Simulation summary

Ga replacing Hf near the interface of an amorphous HfO$_{2}$ layer on amorphous InGaZnO$_{4}$, a-HfO$_{2}$ side, 2.0 Å from interface 2, site with 6 O nearest neighbors by HSE06 hybrid DFT (remark: one site in one model; a metastable level; this method missed its lab check) → (0/-1) charge transition level above the VBM of amorphous InGaZnO$_{4}$ 1.00 eV, E$_{C}$ − E$_{t}$ (0/-1, a-InGaZnO$_{4}$) 1.62 eV, (0/-1) charge transition level above the VBM of amorphous HfO$_{2}$ 0.52 eV, E$_{C}$ − E$_{t}$ (0/-1, a-HfO$_{2}$) 5.03 eV
missing O atom with N added, near the boundary of amorphous SiO$_{2}$ on amorphous InGaZnO$_{4}$ (model 2), 0.5 Å from interface 1 on the amorphous InGaZnO$_{4}$ side by HISS (remark: one site in one model; the passivant doesn't stay bonded at the defect; includes a wider rearrangement of the stack; an unsure charge correction; the same calculation in HSE06 missed its lab check) → (+5/+4) charge transition level above the VBM of amorphous InGaZnO$_{4}$ 1.07 eV